Calculations on Cu2ZrTe3 (C2/m) with PET-OMAD-S (machine-learned potential) yield an E_f of -0.49 eV per atom.

Calculations on SrSnS3 (R-3) with r²SCAN+rVV10 (remark: doubtful) yield a reciprocal of the direction-averaged inverse hole effective mass of 1.342 m₀.